Q: What does QSGW with the vertex give for perovskite CsCaF3?
A: The quasiparticle band gap from QSGW including vertex corrections is 12.57 eV and the lowest direct QP bandgap (QSGW incl. vertex correction) is 12.57 eV.

Task: estimate the QSGW with the vertex result for LiAgC2 in P-6m2, no. 187.
Answer: quasiparticle band gap from QSGW including vertex corrections 3.47 eV and lowest direct QP bandgap (QSGW incl. vertex correction) 4.41 eV